DFT results

Ir (No. 225), freestanding 3.11 nm (111) film, 14 layers of atoms, upper face decorated with ordered fluorine adatoms (7.8 nm⁻²), J ∥ [101̄], T = 300 K by r2SCAN (remark: not checked against measurements) -> ballistic Landauer conductance per width 59.9 G₀/nm, ballistic conductance per unit cross-sectional area 1.49 ×10¹⁵ S/m², area-normalized ballistic conductance relative to bulk 0.744, conductivity relative to bulk at the same constant relaxation time 0.558, G_bal/G_bal,clean along the same crystal direction 0.850
Ta₂N (No. 164), freestanding 1.24 nm (101̄0) film, 14-layer slab, Ta-terminated on both sides, outermost Ta–Ta interlayer spacing 0.89 Å before relaxation, transport along [12̄10] at 300 K by RPBE on rescaled r2SCAN geometries (remark: not checked against measurements; functionals differ widely on its moments) -> width-normalised ballistic conductance for a chemical potential shift of -0.2 eV 9.72 G₀/nm, width-normalised ballistic conductance for a chemical potential shift of -0.1 eV 9.41 G₀/nm, width-normalised ballistic conductance for a chemical potential shift of +0.1 eV 8.91 G₀/nm, width-normalised ballistic conductance for a chemical potential shift of +0.2 eV 8.67 G₀/nm
NbAs (No. 109), freestanding 0.68 nm (112) film, asymmetric slab of 6 atomic layers, ordered H adlayer of 3.2 atoms/nm² on the Nb-terminated top surface, T = 300 K, transport along [111̄] by RPBE on rescaled r2SCAN geometries (remark: not checked against measurements; functionals differ widely on its moments; very sensitive to the Fermi level) -> width-normalised ballistic conductance for a chemical potential shift of -0.2 eV 1.63 G₀/nm, width-normalised ballistic conductance for a chemical potential shift of -0.1 eV 1.34 G₀/nm, width-normalised ballistic conductance for a chemical potential shift of +0.1 eV 1.67 G₀/nm, width-normalised ballistic conductance for a chemical potential shift of +0.2 eV 2.54 G₀/nm
HfAl₃ (No. 139), freestanding 0.66 nm (001) film, tI8 D0₂₂ lattice, 3 layers thick, both surfaces Al-terminated, at 300 K, conduction along [110] by PBEsol on rescaled r2SCAN geometries (remark: not checked against measurements) -> width-normalised ballistic conductance for a chemical potential shift of -0.2 eV 3.83 G₀/nm, width-normalised ballistic conductance for a chemical potential shift of -0.1 eV 3.86 G₀/nm, width-normalised ballistic conductance for a chemical potential shift of +0.1 eV 6.01 G₀/nm, width-normalised ballistic conductance for a chemical potential shift of +0.2 eV 6.31 G₀/nm
NbSi₂ (No. 180), freestanding 1.1 nm (0001) film, 5 atomic layers thick, [112̄0] transport direction, T = 300 K by r2SCAN (remark: not checked against measurements) -> ballistic Landauer conductance per width 8.22 G₀/nm, ballistic conductance per unit cross-sectional area 0.580 ×10¹⁵ S/m², area-normalized ballistic conductance relative to bulk 1.62, conductivity relative to bulk at the same constant relaxation time 1.09
Co (No. 194), freestanding 1.19 nm (0001) film, 6 layers of atoms, upper face decorated with ordered chlorine adatoms (9.6 nm⁻²), J ∥ [11̄00], T = 300 K by RPBE on rescaled PBEsol geometries (remark: not checked against measurements; the adsorbed atoms are so close that they probably repel and overlap) -> ballistic Landauer conductance per width 15.7 G₀/nm, ballistic conductance per unit cross-sectional area 1.00 ×10¹⁵ S/m², area-normalized ballistic conductance relative to bulk 0.966, conductivity relative to bulk at the same constant relaxation time 0.957, G↑/(G↑ + G↓) in the ballistic limit (↑ = majority spin) 46 %
Al3Ir (P63/mmc), free-standing 1.94 nm thick (10-10) film, 16 atomic layers, both faces Al-terminated, 300 K, current along [0001] by PBEsol + non-self-consistent spin-orbit coupling on rescaled r2SCAN geometries (remark: not checked against measurements; partly reconstructed from the ideal cut) -> width-normalised ballistic conductance for a chemical potential shift of -0.2 eV 4.28 G₀/nm, width-normalised ballistic conductance for a chemical potential shift of -0.1 eV 4.49 G₀/nm, width-normalised ballistic conductance for a chemical potential shift of +0.1 eV 4.52 G₀/nm, width-normalised ballistic conductance for a chemical potential shift of +0.2 eV 4.97 G₀/nm
AlNb₃ (No. 223), freestanding 0.49 nm (111) film, 7 atomic layers, Al-terminated on both sides, T = 300 K, transport along [12̄1] by PBEsol + non-self-consistent spin-orbit coupling on rescaled r2SCAN geometries (remark: not checked against measurements; very sensitive to the Fermi level) -> width-normalised ballistic conductance for a chemical potential shift of -0.2 eV 3.88 G₀/nm, width-normalised ballistic conductance for a chemical potential shift of -0.1 eV 4.12 G₀/nm, width-normalised ballistic conductance for a chemical potential shift of +0.1 eV 2.16 G₀/nm, width-normalised ballistic conductance for a chemical potential shift of +0.2 eV 2.49 G₀/nm
Au (Fm-3m), free-standing 1.19 nm thick (111) film, 5 atomic layers, with 6.8 O atoms/nm² adsorbed in an ordered layer on the top face, 300 K, current along [10-1] by r2SCAN (remark: not checked against measurements; partly reconstructed from the ideal cut; the adsorbed layer is unstable against desorbing as molecules) -> width-normalised ballistic conductance for a chemical potential shift of -0.2 eV 9.34 G₀/nm, width-normalised ballistic conductance for a chemical potential shift of -0.1 eV 9.12 G₀/nm, width-normalised ballistic conductance for a chemical potential shift of +0.1 eV 9.03 G₀/nm, width-normalised ballistic conductance for a chemical potential shift of +0.2 eV 8.75 G₀/nm
WC (P-6m2), free-standing 1.28 nm thick (0001) film, 9 atomic layers, both faces W-terminated, with 6.8 N atoms/nm² adsorbed in an ordered layer on the top face, 300 K, current along [11-20] by RPBE on rescaled r2SCAN geometries (remark: not checked against measurements) -> ballistic Landauer conductance per width 7.72 G₀/nm, ballistic conductance per unit cross-sectional area 0.465 ×10¹⁵ S/m², area-normalized ballistic conductance relative to bulk 1.69, conductivity relative to bulk at the same constant relaxation time 1.41, G_bal/G_bal,clean along the same crystal direction 1.16
AlOs (No. 221), freestanding 0.43 nm (111) film, 5 atomic layers, Al-terminated on both sides, T = 300 K, transport along [101̄] by RPBE on rescaled r2SCAN geometries (remark: not checked against measurements; functionals differ widely on its moments) -> ballistic Landauer conductance per width 5.97 G₀/nm, ballistic conductance per unit cross-sectional area 1.06 ×10¹⁵ S/m², area-normalized ballistic conductance relative to bulk 0.793, conductivity relative to bulk at the same constant relaxation time 0.489
Pt (No. 225), freestanding 1.13 nm (111) film, 5 layers of atoms, upper face decorated with ordered nitrogen adatoms (7.5 nm⁻²), J ∥ [12̄1], T = 300 K by r2SCAN on rescaled PBEsol geometries (remark: not checked against measurements) -> ballistic Landauer conductance per width 18.1 G₀/nm, ballistic conductance per unit cross-sectional area 1.23 ×10¹⁵ S/m², area-normalized ballistic conductance relative to bulk 0.599, conductivity relative to bulk at the same constant relaxation time 0.432, G_bal/G_bal,clean along the same crystal direction 0.698
TaC (No. 225), freestanding 0.64 nm (111) film, 5 atomic layers, Ta-terminated on both sides, T = 300 K, transport along [12̄1] by RPBE on rescaled r2SCAN geometries (remark: not checked against measurements) -> width-normalised ballistic conductance for a chemical potential shift of -0.2 eV 8.99 G₀/nm, width-normalised ballistic conductance for a chemical potential shift of -0.1 eV 9.08 G₀/nm, width-normalised ballistic conductance for a chemical potential shift of +0.1 eV 6.26 G₀/nm, width-normalised ballistic conductance for a chemical potential shift of +0.2 eV 5.94 G₀/nm
MoP (No. 187), freestanding 3.02 nm (0001) film, conduction along [11̄00] at 300 K, ordered array of 5.5 fluorine adatoms per nm² on the upper face of 19 atomic layers ending in molybdenum on both sides by PBEsol on rescaled r2SCAN geometries (remark: not checked against measurements) -> ballistic Landauer conductance per width 23.1 G₀/nm, ballistic conductance per unit cross-sectional area 0.597 ×10¹⁵ S/m², area-normalized ballistic conductance relative to bulk 0.964, conductivity relative to bulk at the same constant relaxation time 0.618, G_bal/G_bal,clean along the same crystal direction 0.951
ScAl₂ (No. 227), freestanding 1.07 nm (100) film, 11-layer slab, both surfaces Al-terminated, T = 300 K, transport along the lower-conductance in-plane <110> direction by RPBE on rescaled r2SCAN geometries (remark: not checked against measurements) -> ballistic Landauer conductance per width 5.09 G₀/nm, ballistic conductance per unit cross-sectional area 0.364 ×10¹⁵ S/m², area-normalized ballistic conductance relative to bulk 0.683, conductivity relative to bulk at the same constant relaxation time 0.419
PtAl2 (Fm-3m), free-standing 0.79 nm thick (100) film, 5 atomic layers, both faces Al-terminated, 300 K, current along [011] by PBEsol + non-self-consistent spin-orbit coupling on rescaled r2SCAN geometries (remark: not checked against measurements) -> width-normalised ballistic conductance for a chemical potential shift of -0.2 eV 6.13 G₀/nm, width-normalised ballistic conductance for a chemical potential shift of -0.1 eV 6.17 G₀/nm, width-normalised ballistic conductance for a chemical potential shift of +0.1 eV 6.31 G₀/nm, width-normalised ballistic conductance for a chemical potential shift of +0.2 eV 6.13 G₀/nm
Pt2Al3 (P-3m1), free-standing 1.04 nm thick (0001) film, 10 atomic layers, both faces Al-terminated and cut 0.97 Å above the next Pt layer, 300 K, current along [11-20] by PBEsol on rescaled r2SCAN geometries (remark: not checked against measurements) -> ballistic Landauer conductance per width 6.18 G₀/nm, ballistic conductance per unit cross-sectional area 0.462 ×10¹⁵ S/m², area-normalized ballistic conductance relative to bulk 0.952, conductivity relative to bulk at the same constant relaxation time 0.931
Rh (No. 225), freestanding 3.08 nm (111) film, 14 layers of atoms, upper face decorated with ordered hydrogen adatoms (8 nm⁻²), J ∥ [101̄], T = 300 K by RPBE on rescaled r2SCAN geometries (remark: not checked against measurements; functionals differ widely on its moments) -> ballistic Landauer conductance per width 65.7 G₀/nm, ballistic conductance per unit cross-sectional area 1.63 ×10¹⁵ S/m², area-normalized ballistic conductance relative to bulk 0.723, conductivity relative to bulk at the same constant relaxation time 0.529, G_bal/G_bal,clean along the same crystal direction 0.915
VSi₂ (No. 180), freestanding 1.13 nm (101̄0) film, 17-layer slab, Si-terminated on both sides, outermost Si–Si interlayer spacing 0.64 Å before relaxation, transport along [12̄10] at 300 K by RPBE on rescaled r2SCAN geometries (remark: not checked against measurements; functionals differ widely on its moments) -> ballistic Landauer conductance per width 4.03 G₀/nm, ballistic conductance per unit cross-sectional area 0.272 ×10¹⁵ S/m², area-normalized ballistic conductance relative to bulk 0.654, conductivity relative to bulk at the same constant relaxation time 0.552, G↑/(G↑ + G↓) in the ballistic limit (↑ = majority spin) 50 %
W₂N (No. 141), freestanding 1.13 nm (101) film, 18 atomic planes, top and bottom surfaces W-terminated, each truncated 0.94 Å outside the adjacent N/W plane, at 300 K with current in the [010] direction by PBEsol + non-self-consistent spin-orbit coupling on rescaled r2SCAN geometries (remark: not checked against measurements; functionals differ widely on its moments) -> width-normalised ballistic conductance for a chemical potential shift of -0.2 eV 6.00 G₀/nm, width-normalised ballistic conductance for a chemical potential shift of -0.1 eV 5.26 G₀/nm, width-normalised ballistic conductance for a chemical potential shift of +0.1 eV 5.90 G₀/nm, width-normalised ballistic conductance for a chemical potential shift of +0.2 eV 5.32 G₀/nm
ZrAl₃ (No. 139), freestanding 1.27 nm (110) film, D0₂₃ structure, 9 atomic layers, Al-terminated on both faces, 300 K, current along [11̄1̄] by PBEsol + non-self-consistent spin-orbit coupling on rescaled r2SCAN geometries (remark: not checked against measurements) -> width-normalised ballistic conductance for a chemical potential shift of -0.2 eV 5.17 G₀/nm, width-normalised ballistic conductance for a chemical potential shift of -0.1 eV 5.10 G₀/nm, width-normalised ballistic conductance for a chemical potential shift of +0.1 eV 4.88 G₀/nm, width-normalised ballistic conductance for a chemical potential shift of +0.2 eV 5.14 G₀/nm
TaP (No. 109), freestanding 3.04 nm (112) film, [11̄0] transport at 300 K, 28 atomic planes, top and bottom surfaces differ, upper one terminated by Ta by RPBE on rescaled r2SCAN geometries (remark: not checked against measurements; functionals differ widely on its moments) -> width-normalised ballistic conductance for a chemical potential shift of -0.2 eV 3.80 G₀/nm, width-normalised ballistic conductance for a chemical potential shift of -0.1 eV 4.09 G₀/nm, width-normalised ballistic conductance for a chemical potential shift of +0.1 eV 3.93 G₀/nm, width-normalised ballistic conductance for a chemical potential shift of +0.2 eV 5.05 G₀/nm
Al₃Ru₂ (No. 139), freestanding 1.31 nm (110) film, 6 atomic layers thick, [11̄1̄] transport direction, T = 300 K by PBEsol on rescaled r2SCAN geometries (remark: not checked against measurements) -> width-normalised ballistic conductance for a chemical potential shift of -0.2 eV 5.92 G₀/nm, width-normalised ballistic conductance for a chemical potential shift of -0.1 eV 5.94 G₀/nm, width-normalised ballistic conductance for a chemical potential shift of +0.1 eV 6.47 G₀/nm, width-normalised ballistic conductance for a chemical potential shift of +0.2 eV 5.56 G₀/nm
TiSi₂ (No. 70), freestanding 1.07 nm (001) film, axes chosen so that a < b < c, 5-atomic-layer slab, ordered chlorine overlayer on the upper surface, coverage 5.1 atoms nm⁻², 300 K, current in the [100] direction by PBEsol on rescaled r2SCAN geometries (remark: not checked against measurements) -> width-normalised ballistic conductance for a chemical potential shift of -0.2 eV 6.91 G₀/nm, width-normalised ballistic conductance for a chemical potential shift of -0.1 eV 6.02 G₀/nm, width-normalised ballistic conductance for a chemical potential shift of +0.1 eV 5.58 G₀/nm, width-normalised ballistic conductance for a chemical potential shift of +0.2 eV 6.60 G₀/nm